Calculated properties

C17H17I2N2P [P-1] / r2SCAN+rVV10 / calculated band gap: 2.92 eV
CrAlNaF6 [No. 74] / r2SCAN+U / mean atomic spin moment of chromium including its induced spin density: 4 μB
Zr2PdSb3 [P-4m2] / r²SCAN / elastic stiffness C11: 150 GPa / elastic stiffness C12: 95.6 GPa / elastic stiffness C13: 74.1 GPa / elastic stiffness C33: 166 GPa / elastic stiffness C44: 24.8 GPa / elastic stiffness C66: 91.5 GPa
K5HCl4 [No. 71] / r2SCAN+rVV10 / shortest K–H bond length: 2.93 Å / shortest K–Cl bond length: 3.06 Å
NpNa2KO5 [No. 71] / r²SCAN / energy above hull (E_hull): 39 meV atom⁻¹ / cohesive energy of the solid: 4.78 eV/atom / density: 4.78 g/cc / ΔHf (incl. SOC): -2.422 eV/atom
Sn2AgNiLa [No. 129] / r²SCAN / DOS at EF with SOC: 0.38 per eV per atom
Sn6PTe3Se2 [No. 12] / r2SCAN+rVV10 / g(EF): 0.31 per eV per atom
Si2C3H6Cl4 [No. 2] / r2SCAN+rVV10 / shortest C–H bond length: 1.09 Å / shortest Si–C bond length: 1.84 Å / shortest Si–Cl bond length: 2.05 Å
MgGeSe3 [P21/m] / r2SCAN+rVV10 shifted to the HSE06 gap / calculated absorption onset energy minus bandgap: 0.13 eV / photon energy at which the direct absorption coefficient reaches 10 μm⁻¹: 2.56 eV / α_dir(589 nm): 2.0 per μm / maximum theoretical PV efficiency for a 0.5-micrometer-thick absorber (direct absorption only): 27.4 %
Cu4KS3 [No. 123] / r²SCAN / 3p orbital population per K atom (occupied states): 6.0 / band center ε_3p − EF of occupied K states: -14.32 eV / 3d orbital population per Cu atom (occupied states): 9.7 / band center ε_3d − EF of occupied Cu states: -2.35 eV / 3p orbital population per S atom (occupied states): 5.0 / band center ε_3p − EF of occupied S states: -4.07 eV
Al2Zn2Cu5 [No. 12] / r²SCAN / principal component of the electric field gradient at the zinc site: -1.27 ×10²¹ V/m² / (Vxx − Vyy)/Vzz at the Zn site: 0.26 / unsigned quadrupole coupling constant (QCC) of Zn: 3.74 MHz / highest nuclear quadrupole resonance frequency of zinc: 1.11 MHz / principal component of the electric field gradient at the aluminum site: -0.76 ×10²¹ V/m² / (Vxx − Vyy)/Vzz at the Al site: 0.07
AlAu2MgSr [No. 119] / r²SCAN / principal component of the electric field gradient at the strontium site: 3.78 ×10²¹ V/m² / (Vxx − Vyy)/Vzz at the Sr site: 0.00 / unsigned quadrupole coupling constant (QCC) of Sr: 27.9 MHz / highest nuclear quadrupole resonance frequency of strontium: 4.65 MHz / principal component of the electric field gradient at the magnesium site: 0.47 ×10²¹ V/m² / (Vxx − Vyy)/Vzz at the Mg site: 0.00